First-principles data

[PBE] NbMoO5 in Amm2, No. 38, -0.5% axial strain in the [001] direction: DOS near EF (about ±0.2 eV) = 0.297 states/eV per atom, electron spin polarization in an energy window around EF = -2.95 %, largest on-site spin moment = 0.443 μ_B